Computed values

Within the study of a defect (r2SCAN, against HSE06's band edges), interstitial H in Y3AlO6 (Cmc21) is found to have a formation energy of the defect with the Fermi level at mid-gap, under growth conditions that favour it of 1.41 eV.
Within the study of a defect (r2SCAN, against HSE06's band edges), As_Se in Ac3BSe6 (Cmc2_1) is found to have a formation energy of the defect with the Fermi level at mid-gap, under growth conditions that favour it of 2.57 eV.
N on O's site in MgSiO3 (Pbcn) was studied in the study of a defect (r2SCAN, against HSE06's band edges), where its formation energy of the defect with the Fermi level at mid-gap, under growth conditions that favour it equals 1.66 eV.
Within the study of a defect (r2SCAN+rVV10, against HSE06's band edges), H_i in LiMg2AgAs2 (I-42d) is found to have a formation energy of the defect with the Fermi level at mid-gap, under growth conditions that favour it of 2.00 eV.
H_i in tin monoarsenide (C2/m) was studied in the study of a defect (r2SCAN+rVV10, against HSE06's band edges), where its formation energy of the defect with the Fermi level at mid-gap, under growth conditions that favour it equals 1.33 eV.
H_i in La3SbO7 (Cmcm) was studied in the study of a defect (r2SCAN, against HSE06's band edges), where its formation energy of the defect with the Fermi level at mid-gap, under growth conditions that favour it equals 0.44 eV.
Within the study of a defect (r2SCAN, against HSE06's band edges, with one trapped carrier's self-interaction removed), interstitial Cu in Mg3Al4O9 (P-1) is found to have a formation energy of the defect with the Fermi level at mid-gap, under growth conditions that favour it of 3.13 eV and a copper interstitial defect formation energy relative to the pure element, with the Fermi level at midgap of 3.13 eV.
Within the study of a defect (r2SCAN, against HSE06's band edges, with one trapped carrier's self-interaction removed), Ge_As in bismuth(III) arsenate (I4_1/amd) is found to have a formation energy of the defect with the Fermi level at mid-gap, under growth conditions that favour it of 0.19 eV.
Cu_i in ordered Ga0.25Al0.75N (Cm) was studied in the study of a defect (r2SCAN, against HSE06's band edges), where its formation energy of the defect with the Fermi level at mid-gap, under growth conditions that favour it equals 4.80 eV and its copper interstitial defect formation energy relative to the pure element, with the Fermi level at midgap equals 4.75 eV.
Within the study of a defect (r2SCAN, against HSE06's band edges, with one trapped carrier's self-interaction removed), N_O in Y2AgAuO4 (P-6m2) is found to have a formation energy of the defect with the Fermi level at mid-gap, under growth conditions that favour it of 4.53 eV.
As_Se in ordered MgTe0.5Se0.5 (I-42d) was studied in the study of a defect (r2SCAN, against HSE06's band edges), where its formation energy of the defect with the Fermi level at mid-gap, under growth conditions that favour it equals 0.88 eV.
Interstitial H in NaGa3O5 (C2/m) was studied in the study of a defect (r2SCAN, against HSE06's band edges), where its formation energy of the defect with the Fermi level at mid-gap, under growth conditions that favour it equals 0.78 eV.